First-principles data

* ZrN(100) slab, initially bare, with F surface coverage of 1.2 atoms per square nanometre, reaction HF(g) → F(surface) + 1/2 H2(g), lateral cell area of 0.84 nm²: r2SCAN+rVV10 (remark: not checked against measurements) mean ΔE_rxn from zero up to this coverage -2.45 eV
* gas-phase ligand exchange Ir(acac)(cod) + AlCl3 → Ir(cod)Cl + Al(acac)Cl2, acac: acetylacetonate, cod: 1,5-cyclooctadiene: ωB97X-D3(BJ) ΔS_rxn at 298 K and 1 bar 20.9 J/(mol K), ΔZPVE from reactants to products 0.3 kJ mol⁻¹
* P42/nmc tetragonal Hf0.5Zr0.5O2, Tm on 6.25% of cation sites, compensating O vacancies on 1.56% of O sites, fully relaxed, single Hf15Zr15Tm2O63 SQS: HSE06 (remark: not checked against measurements) smallest pseudocubic lattice constant 5.081 angstrom, middle pseudocubic lattice parameter 5.087 angstrom, longest cell edge in the pseudocubic setting 5.172 angstrom
* the product complex of the gas-phase abstraction PtF6 + SiCl3 → PtF5 + SiCl3F, doublet: PBE0-D3(BJ)//ωB97X-D3(BJ) (remark: not checked against measurements; strong spin-orbit coupling is left out) ΔH(298 K) relative to separated reactants -526.8 kJ mol⁻¹
* gaseous P(OH)3, name: trihydroxyphosphine: binary-encounter-Bethe (BEB) theory on G0W0 levels//ωB97X-D3(BJ) (remark: not checked against measurements) incident electron energy at maximum ionization cross section 87 eV
* ZrI* to Zr* + I* step over Al-terminated D023 ZrAl3(110): r2SCAN+rVV10//rev-vdW-DF2 (remark: this method puts whole depositions too far uphill) reaction energy at infinite separation of the adsorbed species 0.64 eV
* amorphous multicomponent oxide with In, Ga and Zn cations in a mole ratio of 3:2:1, O atom (neighbours Ga at 1.90 Å (which has 3 O), Ga at 1.90 Å (4 O), In at 2.18 Å (5 O), In at 2.53 Å (6 O); 3.23 Å from the defect) at an O vacancy with one H 3.4 Å away (charge 0; as H on metal; the missing O was bonded to 1 Ga and 3 Zn; the metals nearest to the vacant site are Zn at 1.7 Å, Ga at 1.8 Å, Zn at 2.0 Å, In at 3.2 Å and Ga at 3.5 Å): r2SCAN (remark: a learned potential made the glass; this form is never the stable one in HSE06) s contribution to the local spin moment in the PAW sphere 0.004 electrons, α minus β p-electron population in the atom's PAW sphere 0.062 electrons
* AlRh (Pm-3m, No. 221), vacancy-assisted Nb migration, substitutional on the Al site, paired with V_Al: PBEsol on r2SCAN geometries (remark: not checked against measurements) solute–vacancy binding energy (positive = attractive) 0.19 eV
* reaction Rh(EtCp)(cod)* → Rh(cyclo[C(CHCH3)CHCHCHCH])(cod)* + H* on Rh(211), cod: 1,5-cyclooctadiene: rev-vdW-DF2 (remark: this method missed its lab check; an adsorbate's ring lies on the surface, and has nearly left its metal) activation barrier relative to the adsorbed reactant 0.51 eV
* polar orthorhombic (Pca21) HfO2 with Al on 3.12% of the cation sites and V on 3.12% of the cation sites, stress-free, one quasi-random Hf30AlVO64 cell, uniform polarization reversal with the polar and spacer layers swapping roles: r2SCAN+rVV10 (remark: this method missed its lab check; real films switch at far lower fields) intrinsic E_c from the steepest slope of the path (forward) 11.2 MV/cm, intrinsic E_c from the steepest slope of the path (backward) 10.7 MV/cm
* clean m-ZrO2(-111), ligand transfer O* + COCl2 → O-COCl* + Cl*, which hands Cl to a top Zr atom (originally bonded to 6 O), lateral cell area of 1.33 nm²: transition-state theory on rev-vdW-DF2//r2SCAN+rVV10 (remark: not checked against measurements; a lower path may exist) common logarithm of the reaction frequency per free site in s⁻¹ at 350 °C, gas supplied at 1 Torr 4.4, log10 of the rate constant (s⁻¹) from the adsorbed state at 150 °C 10.3, log10 of the rate constant (s⁻¹) from the adsorbed state at 250 °C 10.7, log10 of the rate constant (s⁻¹) from the adsorbed state at 350 °C 10.9
* alpha-quartz GeO2 (P3121), N on O's site next to N on O's site, charge -1, spin 1/2, about C1 symmetry, nucleus: O with 2 Ge at 1.74 to 1.76 Å, 2.88 Å from the atom with the most spin: PBEsol on HSE06 geometries (remark: this charge is never the stable one) Fermi contact hyperfine coupling a_iso of ¹⁷O -4.60 MHz, ¹⁷O anisotropic hfi parameter (A∥ − a)/2 -1.18 MHz, ¹⁷O quadrupolar coupling constant C_Q -7.15 MHz, site spin magnetisation (Voronoi-cell integration) 0.006 electrons